First-principles data

HSE03 predicts that a (110)-oriented cubic CoPtZn$_2$ surface in Fm$\bar{3}$m (8.3 Å film) has an electron work function of 4.58 eV. r²SCAN+D3(BJ) predicts that a (10$\bar{1}$1)-oriented rhombohedral Ag$_4$In surface in R$\bar{3}$m (10.3 Å film) has an electron work function of 4.02 eV. vdW-DF-cx predicts that a (001) film of Ca2ScO3 (about 10 Å thick ({110} on the underlying cubic axes), with Sr for the outermost Ca) has an electron work function of 3.23 eV. DFT-LDA gives a (110)-oriented tetragonal Cr$_8$Ru surface in I4/mmm (18.1 Å film) an electron work function of 4.97 eV.